compound  symmetry  case  theory  remark  isotropic ⁶⁹Ga hyperfine coupling a [MHz]  axial ⁶⁹Ga hyperfine coupling b (A∥ = a + 2b) [MHz]
wurtzite GaN  P63mc  Mn on Ga's site next to interstitial Li, charge 0, spin 5/2, about Cs symmetry, nucleus: Ga with 4 N at 1.91 to 1.97 Å, 3.04 Å from the atom with the most spin  HSE06  the isotropic part lacks core polarization  8.37  0.73
β-Ga2O3  C2/m  Re on Ga's site, charge +2, spin 1, on the Ga site with 6 O at a mean 2.00 Å, about C1 symmetry, nucleus: Ga with 4 O at 1.82 to 1.87 Å, 3.4 Å from the atom with the most spin  r²SCAN on HSE06 geometries  the isotropic part lacks core polarization; in a test radical the isotropic part was over 25% off the all-electron value  32.2  1.94